Simulation summary

crystal; space group; case; method; remark; result
NbC; Fm-3m; K solute, element-rich limits at μi = μi(pure element) or where a vacancy formation energy reaches zero, other compounds neglected; optB86b-vdW on r2SCAN geometries; "the same calculation in r2SCAN missed its lab check; may not be converged with the cell's size; this route is in doubt"; "equilibrium Ea for Nb-vacancy-assisted diffusion from the ground-state site, Nb-rich 7.18 eV; C-rich equilibrium activation enthalpy of diffusion via V_Nb, with its most stable site as the zero of energy 7.05 eV"
NbSi2; P6222; dissolved Ru, rich limits set by the pure elements or spontaneous vacancies, ignoring other compounds; r²SCAN; "this method missed its lab check; this route is in doubt"; "equilibrium Ea for Nb-vacancy-assisted diffusion from the ground-state site, Nb-rich 8.76 eV; Si-rich equilibrium activation enthalpy of diffusion via V_Nb, with its most stable site as the zero of energy 7.15 eV"
Nb4N3; I4/mmm; dissolved Li, rich limits set by the pure elements or spontaneous vacancies, ignoring other compounds; RPBE on r2SCAN geometries; the same calculation in r2SCAN missed its lab check; "equilibrium Ea for Nb-vacancy-assisted diffusion from the ground-state site, Nb-rich 4.68 eV; N-rich equilibrium activation enthalpy of diffusion via V_Nb, with its most stable site as the zero of energy 3.31 eV"
Nb2N; P-31m; dissolved In, rich limits set by the pure elements or spontaneous vacancies, ignoring other compounds; r²SCAN; this method missed its lab check; "equilibrium Ea for Nb-vacancy-assisted diffusion from the ground-state site, Nb-rich 5.91 eV; N-rich equilibrium activation enthalpy of diffusion via V_Nb, with its most stable site as the zero of energy 4.33 eV"